compound & space group & case & method & surface energy [J/m2] \\
\hline
Ti4GeN3 & No. 194 & (10-11) slab & r2SCAN meta-GGA & 1.8 \\
C12H7O3F & P-1 & (111) surface & r²SCAN+rVV10 & 0.2 \\